r2SCAN meta-GGA predicts that NiPt5Ge3 in Amm2 has a density of states within about 0.2 eV of the Fermi level of 0.262 states/eV per atom.

HSE06 hybrid DFT gives the Ag2BeI4(1 0 1) surface in I-42m (16.7-Å-thick slab) an ionization potential of 6.76 eV.

GGA-PBEsol gives a neutral Y_I center (site 3 of 5) in CoY6I10 in P-1 (supercell of 34 atoms) (remark: doubtful) a calculated widest gap near the Fermi level of 0.212 eV.

r2SCAN meta-GGA gives an As_Si center (site 4 of 5) in Si5C7 in Pmm2 (sublattice concentration 1/20) a substitution energy of 3.30 eV.